DFT results

AgPd<sub>2</sub>Sc<sub>2</sub> (space group No. 127), Ni-for-Pd substitution, 1/12 substitution | PBEsol | DOS near E<sub>F</sub> (about ±0.4 eV): 0.682 states/eV per atom
InSr<sub>2</sub>KBr<sub>6</sub> (space group No. 146), I-for-Br substitution (site 1 of 2), 1/18 substitution | CAM-B3LYP | calculated width of the largest electronic gap close to E<sub>F</sub>: 7.128 eV | calculated electronic gap between occupied and empty levels: 7.128 eV
Ag<sub>4</sub>CoSc<sub>5</sub> (space group No. 123) | PBEsol | DOS near E<sub>F</sub> (about ±0.2 eV): 0.861 states/eV per atom | electron spin polarization in an energy window around E<sub>F</sub>: -1.96 % | largest on-site spin moment: 0.742 μB
Mo<sub>2</sub>NbSe<sub>4</sub>Te<sub>2</sub> (space group No. 8), two-dimensional (2D) nanosheet, thickness 1 layer | rVV10 | DOS near E<sub>F</sub> (about ±0.2 eV): 0.533 states/eV per atom
PdSr<sub>2</sub>O<sub>4</sub> (010) surface (space group No. 55), 9.8 Å thick film | PBEsol | VBM depth below vacuum: 3.80 eV
Ba2TlNbO6 (space group R-3), Rb substituting for Ba, 1 in 8 | HSE06 (remark: doubtful) | total spin moment m<sub>s</sub> of the cell: 1 μB
CdPb<sub>5</sub>Se<sub>3</sub>Te<sub>3</sub> (space group No. 1), neutral Pb vacancy defect (next to 1 Se and 5 Te), relative to the pure elements, supercell of 24 atoms | PBEsol | energy of formation: 2.02 eV
ZrRe2 (space group P63/mmc) | PBEsol | DOS near E<sub>F</sub> (about ±0.4 eV): 0.939 states/eV per atom
ZnMg<sub>2</sub>O<sub>3</sub> (010) surface (space group No. 40), 7.9 Å thick film | r2SCAN+D3(BJ)-ATM | VBM depth below vacuum: 6.00 eV
C15 Cr<sub>2</sub>Nb (space group No. 227) | rSCAN | calculated band gap: 0.00 eV
CuLuAs<sub>2</sub> (100) surface (space group No. 129), 5.7 Å thick film | r2SCAN+SOC | DOS near E<sub>F</sub> (about ±0.2 eV): 0.473 states/eV per atom
Mg4SiGeSe8 (space group F-43m) | CAM-B3LYP | calculated band gap: 3.12 eV
hexagonal HfB<sub>2</sub>, Cr-for-Hf substitution, 1/8 substitution | PBEsol+DMFT | largest long-lived d-shell local moment in the paramagnetic state: 1.021 μB | maximum instantaneous local moment of a d shell: 2.226 μB
KMgCl3 (space group P4/mbm), neutral K vacancy, 40-atom cell | r2SCAN | avg. 1NN radial relaxation around the defect (+ outward, − inward): 0.046 Å | largest host-atom relaxation distance: 0.106 Å
GaCoMo<sub>4</sub>S<sub>8</sub> (space group No. 216) | PBEsol | ΔE<sub>f</sub>: -0.79 eV per atom
Nb5W4Mo (space group P4/mmm), (101) surface, 6.3 Å film | HSE06 | DOS near E<sub>F</sub> (about ±0.2 eV): 0.709 states/eV per atom
Ga<sub>2</sub>Ba<sub>3</sub>, (110)-cut slab, ~12 Å thick, outermost Ba replaced by Eu | HSE06 | magnetization M: 0.76 μB per atom
Nb<sub>2</sub>Ti<sub>3</sub> (001) surface (space group No. 139), 21.8 Å thick film | r2SCAN+D3(BJ) | work function: 3.35 eV
ordered RuGe<sub>0.25</sub>Si<sub>0.75</sub> (110) surface (space group No. 123), 6.2 Å thick film | PBEsol | surface formation energy: 1.87 J/m2
Ga<sub>3</sub>FeMg<sub>2</sub> (space group No. 194) | PBEsol | DOS near E<sub>F</sub> (about ±0.4 eV): 0.571 states/eV per atom | electron spin polarization in an energy window around E<sub>F</sub>: -16.66 % | largest on-site spin moment: 0.984 μB
V<sub>2</sub>CaO<sub>6</sub> (space group No. 15), W-for-vanadium substitution, 1/8 substitution | HSE06 | lattice parameter a: 10.68 Å | cell parameter along the b axis: 9.913 Å | c lattice constant: 5.926 Å | average bond length at the dopant site (4 nearest neighbors): 1.771 Å | change in average atomic volume: 1.488 %
GaPdY<sub>2</sub> (110) surface (space group No. 123), 7.4 Å thick film | PET-OMat-S (machine-learned potential) | surface formation energy: 0.95 J/m2
ordered In<sub>0.4</sub>Ga<sub>0.6</sub>N (space group No. 44), neutral Ga antisite on the In site, relative to the pure elements, supercell of 30 atoms | optPBE-vdW (remark: doubtful: it includes the strain energy of another functional's geometry) | energy of formation: -1.43 eV
orthorhombic ZnCu<sub>2</sub>SiS<sub>4</sub> | DD-RSH-CAM | calculated width of the largest electronic gap close to E<sub>F</sub>: 3.268 eV | calculated electronic gap between occupied and empty levels: 3.268 eV [expt.: optical gap = 3.25 eV (orthorhombic wurtz-stannite, optical band edge)]